Computed values

[r2SCAN+D3(BJ)] TiSe5 (Cmcm), +1.2% biaxial strain in the (010) plane: V/N = 25 Å³ per atom